| Formula | Space group | Functional | Result | lab value |
|---|---|---|---|---|
| BeZn2TeSe2 | Cm | PBE0+SOC | theoretical band gap 2.8 eV | - |
| corundum-type V2O3 | R-3c | DFT (PBEsol) | density of states within about 0.4 eV of the Fermi level 0.513 states/eV per atom; spin polarisation near the Fermi level 22.55 %; largest spin moment on one atom 0.866 μB | ordered moment 1.2 μB (for V) |